rhombohedral P8S3 (space group R3, rhombohedral) was studied in HSE06 hybrid DFT, where its calculated minimum direct band gap equals 2.69 eV.